Calculations on L10 CuNi (P4/mmm) with PET-OMat-S (machine-learned potential) yield a mean atomic volume of 11.2 Å³/atom.
Calculations on a neutral O vacancy (site 2 of 4) in Ti3MnO8 (P63mc) (24-atom cell) with GGA-PBE yield a mean outward relaxation of the nearest neighbours around the defect of 0.152 angstrom and a maximum atomic displacement in the host lattice of 0.251 angstrom.
Calculations on a neutral vacant Ga site in ordered In₀.₅Ga₀.₅Te (R3̄m, no. 166) (28-atom cell) with PBE+D3(BJ) yield an average DOS within approximately ±0.4 eV of the Fermi level of 0.349 states/eV per atom.
With PBE+D3(BJ), we obtain for an atomically thin sheet of 3R-MoSSe (2 layers) a calculated smallest direct gap of 0.979 eV.
With GGA-PBE, we obtain for a neutral Hf vacancy (4-fold site) in Hf2SnSiO8 (I-4m2) (24-atom cell) a mean outward relaxation of the nearest neighbours around the defect of 0.019 angstrom and a maximum atomic displacement in the host lattice of 0.249 angstrom.
Calculations on a (112̄0)-oriented InGaNAs surface (P3m1, no. 156) (5.3 Å film) with GGA-PBE yield an ionization potential (IP) of 4.64 eV.
Calculations on a (112̄0)-oriented GaAlAsBi surface (R3m, no. 160) (8.4 Å film) with DFT-LDA yield a calculated smallest direct gap of 0.690 eV.
Calculations on a (101̄0)-oriented Ta₅NbN₆ surface (P6̄2m, no. 189) (13.5 Å film) with r2SCAN meta-GGA (remark: doubtful: it includes the strain energy of another functional's geometry) yield a γ_surf of 3.42 J m-2.
With r²SCAN+D3(BJ), we obtain for an atomically thin sheet of AlSe (C2/m, no. 12) (2 layers) a hole effective mass mh* harmonically averaged over directions of 1.198 m₀.
Calculations on Cu with GGA-PBE yield an average DOS within approximately ±0.4 eV of the Fermi level of 0.336 states/eV per atom.
Calculations on a (100)-oriented Ca₂CuO₂Cl₂ surface (I4/mmm, no. 139) (9.6 Å film) with GGA-PBEsol yield a WF of 4.53 eV.
With GGA-PBEsol, we obtain for a (112̄0)-oriented In₂AlAs₃ surface (P3m1, no. 156) (6.3 Å film) an electron affinity (EA) of 4.71 eV.
Calculations on a Bi atom occupying a Cd lattice site (site 1 of 3) in BeCd₃Zn₂S₆ (P3m1, no. 156) (1 in 9) with PET-OMat-S (machine-learned potential) yield a substitutional energy of 2.13 eV.
Calculations on a P atom occupying a Si lattice site (next to 4 Si) in ordered Sn₀.₁₂₅Si₀.₈₇₅ (P4̄3m, no. 215) (1 in 28) with r2SCAN meta-GGA yield a calculated largest Eg near the Fermi energy of 0.269 eV and a calculated energy separation between the highest filled and lowest empty states of 0.000 eV.
Calculations on a (101̄0)-oriented WZ InAs surface (11.3 Å film) with RPBE (remark: doubtful: it includes the strain energy of another functional's geometry) yield a γ_surf of 0.30 J m-2. Measurements on InAs (F-43m) find a surface energy of 0.43 J/m² (single crystal, (110) face, indentation).
With GGA-PBE, we obtain for a Ta atom occupying a Ti lattice site in ordered Hf₀.₇₅Ti₀.₂₅O₂ (P4̄3m, no. 215) (1 in 4) a total magnetization of the cell of 1 μB and a largest local magnetic moment (spin contribution) of 0.230 μB.